Relaxed structures from a DFT study of WF6 adsorbed on bare RuO2(110)

They can include metastable forms and reference structures, such as a clean host or a free molecule. Learned potentials proposed many of the starting structures, and made any amorphous part.

A slab (F6O72Ru36W, net moment 9.4 μB), relaxed in r2SCAN+rVV10 with the first 36 atoms held:
115
Lattice="11.253 0 0 -4.1649 10.4539 0 0 0 30" pbc="T T F"
O 0 0 5
O 8.683 1.742 5
O 6.114 3.484 5
O 3.544 5.227 5
O 0.975 6.969 5
O -1.594 8.711 5
O 2.367 0.725 6.229
Ru 4.341 0.871 6.229
Ru 9.967 0.871 6.229
O 6.316 1.017 6.229
O -0.202 2.467 6.229
Ru 1.772 2.613 6.229
Ru 7.398 2.613 6.229
O 3.747 2.759 6.229
O 8.481 4.21 6.229
Ru -0.797 4.356 6.229
Ru 4.829 4.356 6.229
O 1.177 4.501 6.229
O 5.911 5.952 6.229
Ru 2.26 6.098 6.229
Ru 7.886 6.098 6.229
O -1.392 6.244 6.229
O 3.342 7.694 6.229
Ru -0.31 7.84 6.229
Ru 5.316 7.84 6.229
O 7.29 7.986 6.229
O 0.773 9.436 6.229
Ru -2.879 9.582 6.229
Ru 2.747 9.582 6.229
O 4.721 9.728 6.229
O 0 0 7.457
O 8.683 1.742 7.457
O 6.114 3.484 7.457
O 3.544 5.227 7.457
O 0.975 6.969 7.457
O -1.594 8.711 7.457
O 4.342 0.873 8.103
O 1.777 2.615 8.102
O -0.791 4.363 8.105
O 7.893 6.107 8.102
O 5.321 7.849 8.104
O 2.746 9.588 8.101
Ru 5.627 0.003 9.33
Ru 3.059 1.744 9.33
Ru 0.492 3.486 9.328
Ru -2.086 5.238 9.333
Ru 6.614 6.969 9.33
Ru 4.031 8.717 9.324
Ru 0.004 0.005 9.415
O 1.977 0.151 9.38
O 6.708 1.6 9.377
Ru 8.683 1.751 9.412
O -0.594 1.893 9.374
O 4.144 3.339 9.377
Ru 6.117 3.489 9.411
O 8.09 3.639 9.362
O 1.577 5.083 9.389
Ru 3.553 5.229 9.411
O 5.526 5.377 9.36
O -0.997 6.828 9.392
Ru 0.979 6.974 9.411
O 2.954 7.118 9.371
O 7.687 8.569 9.392
Ru -1.591 8.718 9.429
O 0.384 8.862 9.38
O 5.115 10.315 9.39
O 4.343 0.873 10.575
O 1.775 2.611 10.577
O -0.795 4.351 10.56
O 7.875 6.082 10.59
O 5.311 7.84 10.552
O 2.744 9.585 10.576
O 0.011 0.047 11.348
O 8.674 1.781 11.332
O 6.127 3.503 11.334
O 3.583 5.23 11.329
O 1.018 6.992 11.34
O -1.578 8.74 11.349
Ru 4.351 0.887 12.426
Ru 1.784 2.621 12.432
Ru -0.781 4.385 12.41
Ru 5.328 7.867 12.399
Ru 2.749 9.6 12.431
Ru 7.909 6.14 12.483
O -1.363 6.258 12.479
O 7.279 8.021 12.481
O 6.307 1.019 12.625
O -0.186 2.518 12.626
O 3.749 2.752 12.628
O 8.517 4.261 12.617
O 1.188 4.492 12.593
O 5.938 6.005 12.607
O 3.377 7.729 12.621
Ru -0.271 7.829 12.596
O 0.775 9.464 12.64
Ru -2.907 9.6 12.606
O 4.709 9.737 12.594
O 2.389 0.734 12.652
Ru 9.954 0.915 12.666
Ru 7.41 2.651 12.674
Ru 4.858 4.378 12.672
Ru 2.306 6.097 12.662
O 11.215 0.056 13.726
O 1.044 6.957 13.717
O 8.667 1.777 13.793
O 6.131 3.513 13.796
O 3.582 5.224 13.792
O -1.702 8.543 13.918
F 8.006 6.356 14.464
F -1.033 6.173 15.254
F 7.57 8.508 15.378
W -2.009 7.728 15.661
F -0.236 8.268 15.896
F 8.486 6.605 16.916
F -2.084 8.963 17.04

A slab (F6O72Ru36W, net moment 9.7 μB), relaxed in r2SCAN+rVV10 with the first 36 atoms held:
115
Lattice="11.253 0 0 -4.1649 10.4539 0 0 0 30" pbc="T T F"
O 0 0 5
O 8.683 1.742 5
O 6.114 3.484 5
O 3.544 5.227 5
O 0.975 6.969 5
O -1.594 8.711 5
O 2.367 0.725 6.229
Ru 4.341 0.871 6.229
Ru 9.967 0.871 6.229
O 6.316 1.017 6.229
O -0.202 2.467 6.229
Ru 1.772 2.613 6.229
Ru 7.398 2.613 6.229
O 3.747 2.759 6.229
O 8.481 4.21 6.229
Ru -0.797 4.356 6.229
Ru 4.829 4.356 6.229
O 1.177 4.501 6.229
O 5.911 5.952 6.229
Ru 2.26 6.098 6.229
Ru 7.886 6.098 6.229
O -1.392 6.244 6.229
O 3.342 7.694 6.229
Ru -0.31 7.84 6.229
Ru 5.316 7.84 6.229
O 7.29 7.986 6.229
O 0.773 9.436 6.229
Ru -2.879 9.582 6.229
Ru 2.747 9.582 6.229
O 4.721 9.728 6.229
O 0 0 7.457
O 8.683 1.742 7.457
O 6.114 3.484 7.457
O 3.544 5.227 7.457
O 0.975 6.969 7.457
O -1.594 8.711 7.457
O 4.342 0.87 8.1
O 1.771 2.613 8.102
O -0.8 4.357 8.107
O 7.888 6.096 8.107
O 5.317 7.839 8.102
O 2.746 9.582 8.1
Ru 5.626 -0.001 9.326
Ru 3.057 1.741 9.322
Ru 0.482 3.487 9.33
Ru -2.083 5.226 9.341
Ru 6.606 6.965 9.33
Ru 4.031 8.711 9.323
Ru 0 -0.001 9.414
O 1.974 0.146 9.376
O 6.708 1.595 9.379
Ru 8.683 1.74 9.415
O -0.596 1.888 9.378
O 4.138 3.337 9.375
Ru 6.113 3.483 9.415
O 8.088 3.63 9.383
O 1.569 5.08 9.377
Ru 3.544 5.226 9.415
O 5.519 5.372 9.377
O -1 6.822 9.382
Ru 0.975 6.969 9.415
O 2.95 7.115 9.376
O 7.684 8.564 9.377
Ru -1.595 8.711 9.415
O 0.38 8.857 9.379
O 5.114 10.306 9.375
O 4.342 0.87 10.567
O 1.772 2.612 10.561
O -0.791 4.35 10.586
O 7.879 6.102 10.586
O 5.316 7.839 10.561
O 2.746 9.582 10.567
O 8.682 1.731 11.337
O 6.104 3.479 11.337
O 3.543 5.225 11.337
O 0.982 6.971 11.337
O -1.595 8.719 11.337
O -4.165 10.452 11.337
Ru 4.341 0.87 12.418
Ru 1.771 2.612 12.411
Ru 5.316 7.838 12.411
Ru 2.746 9.581 12.419
Ru -0.801 4.356 12.455
Ru 7.888 6.095 12.455
O 2.378 0.743 12.617
O 6.303 0.996 12.618
O -0.185 2.478 12.597
Ru 7.399 2.614 12.647
O 3.732 2.74 12.618
O 8.487 4.218 12.55
O 1.171 4.478 12.598
O 5.916 5.972 12.597
O -1.4 6.232 12.551
O 3.355 7.711 12.617
Ru -0.313 7.836 12.647
O 7.272 7.972 12.598
O 0.784 9.454 12.618
O 4.709 9.707 12.618
Ru 9.972 0.871 12.661
Ru 4.828 4.359 12.661
Ru 2.259 6.091 12.661
Ru -2.885 9.579 12.661
O 8.688 1.742 13.762
O 6.112 3.488 13.762
O 3.543 5.225 13.777
O 0.975 6.962 13.762
O -1.601 8.709 13.762
O -4.165 10.452 13.777
F -0.916 4.434 14.612
F 8.003 6.016 14.612
F 8.146 3.715 15.821
F -1.062 6.731 15.827
W 9.168 5.223 15.972
F -0.994 4.481 17.253
F 8.076 5.961 17.254

A slab (F6O72Ru36W, net moment 3.5 μB), relaxed in rev-vdW-DF2 with the first 36 atoms held:
115
Lattice="11.316 0 0 -4.1882 10.5124 0 0 0 30.168" pbc="T T F"
O 0 0 5.028
O 8.732 1.752 5.028
O 6.148 3.503 5.028
O 3.564 5.256 5.028
O 0.981 7.008 5.028
O -1.603 8.76 5.028
O 2.38 0.729 6.264
Ru 4.365 0.876 6.264
Ru 10.023 0.876 6.264
O 6.351 1.023 6.264
O -0.203 2.481 6.264
Ru 1.782 2.628 6.264
Ru 7.439 2.628 6.264
O 3.768 2.775 6.264
O 8.528 4.234 6.264
Ru -0.802 4.38 6.264
Ru 4.856 4.38 6.264
O 1.184 4.526 6.264
O 5.944 5.985 6.264
Ru 2.273 6.132 6.264
Ru 7.93 6.132 6.264
O -1.4 6.279 6.264
O 3.361 7.737 6.264
Ru -0.312 7.884 6.264
Ru 5.346 7.884 6.264
O 7.331 8.031 6.264
O 0.777 9.489 6.264
Ru -2.895 9.636 6.264
Ru 2.762 9.636 6.264
O 4.747 9.783 6.264
O 0 0 7.499
O 8.732 1.752 7.499
O 6.148 3.503 7.499
O 3.564 5.256 7.499
O 0.981 7.008 7.499
O -1.603 8.76 7.499
O 4.369 0.881 8.161
O 1.788 2.634 8.16
O -0.796 4.384 8.163
O 7.936 6.139 8.161
O 5.348 7.891 8.162
O 2.765 9.645 8.16
Ru 5.661 0.005 9.379
O 1.987 0.145 9.423
O 6.754 1.619 9.435
Ru 3.078 1.757 9.38
Ru 8.735 1.758 9.448
O -0.598 1.894 9.422
O 4.172 3.37 9.435
Ru 0.495 3.506 9.377
O 8.13 3.649 9.419
O 1.585 5.123 9.438
Ru 3.568 5.262 9.447
Ru 9.217 5.265 9.381
O 5.549 5.399 9.418
O -1 6.874 9.437
Ru 6.649 7.005 9.379
O 2.961 7.154 9.419
O 7.737 8.623 9.437
Ru 4.054 8.767 9.374
O 0.379 8.908 9.424
O 5.153 10.377 9.44
Ru 0.008 0.003 9.456
Ru 6.152 3.509 9.459
Ru 0.981 7.016 9.453
Ru -1.6 8.767 9.451
O 4.371 0.884 10.611
O 1.784 2.624 10.614
O -0.801 4.379 10.598
O 7.921 6.119 10.626
O 5.345 7.885 10.591
O 2.758 9.639 10.613
O 0.018 0.045 11.396
O 8.74 1.784 11.378
O 6.163 3.526 11.387
O 3.589 5.273 11.376
O 1.017 7.037 11.389
O -1.588 8.788 11.391
Ru 4.38 0.9 12.485
Ru 1.797 2.64 12.496
Ru -0.788 4.417 12.473
Ru 7.949 6.169 12.541
O -1.391 6.289 12.525
Ru 5.365 7.912 12.464
O 7.324 8.044 12.525
Ru 2.767 9.658 12.495
O 6.352 1.02 12.63
O -0.176 2.54 12.648
O 3.761 2.775 12.631
O 8.572 4.285 12.63
O 1.185 4.519 12.613
O 5.967 6.046 12.621
O 3.4 7.786 12.644
O 4.74 9.784 12.613
O 2.418 0.75 12.663
Ru 10.021 0.917 12.698
Ru 7.475 2.652 12.7
Ru 4.862 4.421 12.697
Ru 2.312 6.141 12.697
Ru -0.296 7.889 12.661
O 0.786 9.536 12.653
Ru -2.9 9.639 12.67
O 0.007 0.038 13.714
O 6.163 3.529 13.725
O 1.013 7.029 13.705
O 8.739 1.76 13.833
O 3.567 5.265 13.834
O -1.706 8.601 14.035
F 8.014 6.338 14.546
F -1.072 6.191 15.307
F 7.546 8.489 15.44
W -2.058 7.755 15.752
F -0.266 8.229 16.099
F -2.166 9.107 17.043
F 8.545 6.653 17.068

A slab (F6O72Ru36W, net moment 6.8 μB), relaxed in vdW-DF2 with the first 36 atoms held:
115
Lattice="11.6063 0 0 -4.2956 10.7821 0 0 0 30.942" pbc="T T F"
O 0 0 5.157
O 8.956 1.797 5.157
O 6.306 3.593 5.157
O 3.655 5.391 5.157
O 1.006 7.188 5.157
O -1.644 8.985 5.157
O 2.441 0.748 6.425
Ru 4.477 0.898 6.425
Ru 10.28 0.898 6.425
O 6.514 1.049 6.425
O -0.208 2.545 6.425
Ru 1.828 2.695 6.425
Ru 7.63 2.695 6.425
O 3.865 2.846 6.425
O 8.747 4.342 6.425
Ru -0.822 4.493 6.425
Ru 4.981 4.493 6.425
O 1.214 4.642 6.425
O 6.097 6.139 6.425
Ru 2.331 6.29 6.425
Ru 8.134 6.29 6.425
O -1.436 6.44 6.425
O 3.447 7.936 6.425
Ru -0.32 8.086 6.425
Ru 5.483 8.086 6.425
O 7.519 8.237 6.425
O 0.797 9.732 6.425
Ru -2.969 9.883 6.425
Ru 2.833 9.883 6.425
O 4.869 10.034 6.425
O 0 0 7.691
O 8.956 1.797 7.691
O 6.306 3.593 7.691
O 3.655 5.391 7.691
O 1.006 7.188 7.691
O -1.644 8.985 7.691
O 4.475 0.894 8.373
O 1.825 2.689 8.371
O -0.827 4.491 8.373
O 8.131 6.287 8.376
O 5.484 8.081 8.373
O 2.828 9.879 8.371
Ru 5.795 0.002 9.628
Ru 3.158 1.791 9.628
Ru 0.498 3.593 9.614
Ru 9.441 5.398 9.637
Ru 6.821 7.175 9.637
Ru 4.158 8.981 9.614
O 2.036 0.141 9.681
O 6.92 1.648 9.664
Ru 8.953 1.794 9.693
O -0.619 1.939 9.672
O 4.271 3.445 9.664
Ru 6.303 3.59 9.696
O 8.334 3.739 9.674
O 1.618 5.242 9.662
Ru 3.653 5.387 9.693
O 5.69 5.532 9.674
O -1.037 7.042 9.675
Ru 0.998 7.187 9.69
O 3.035 7.331 9.672
O 7.931 8.831 9.675
Ru -1.647 8.982 9.709
O 0.383 9.132 9.681
O 5.276 10.632 9.662
Ru 7.312 10.775 9.689
O 4.486 0.91 10.912
O 1.826 2.696 10.878
O -0.829 4.495 10.881
O 8.129 6.284 10.941
O 5.487 8.082 10.881
O 2.834 9.883 10.878
O 8.94 1.788 11.666
O 6.294 3.577 11.669
O 3.652 5.373 11.666
O 1.007 7.153 11.673
O -1.652 8.976 11.701
O 7.276 10.772 11.672
Ru 4.459 0.872 12.85
Ru 1.815 2.679 12.796
Ru -0.837 4.491 12.796
Ru 5.487 8.073 12.796
Ru 2.822 9.866 12.796
O 2.417 0.754 12.892
O 8.764 4.349 12.946
O 6.096 6.158 12.946
Ru 8.131 6.286 12.936
O -1.437 6.42 12.94
O 7.501 8.229 12.939
O 0.81 9.714 12.892
Ru 10.246 0.902 13.042
O 6.493 0.998 12.97
O -0.205 2.567 12.96
Ru 7.62 2.683 13.02
O 3.824 2.808 12.97
Ru 4.972 4.478 13.02
O 1.185 4.598 12.975
Ru 2.345 6.259 13.043
O 3.465 7.948 12.96
Ru -0.285 8.05 12.965
Ru -3.019 9.903 12.964
O 4.837 9.991 12.975
O 11.559 0.007 14.098
O 6.291 3.573 14.107
O 1.029 7.149 14.099
O 8.947 1.78 14.164
O 3.643 5.377 14.164
O -1.52 9.174 14.506
F 8.164 6.337 14.872
F 4.282 0.608 15.04
F 1.84 0.371 16.1
F 0.645 9.03 16.116
W -0.996 9.959 16.107
F -1.846 8.73 17.223
F 3.966 0.158 17.604
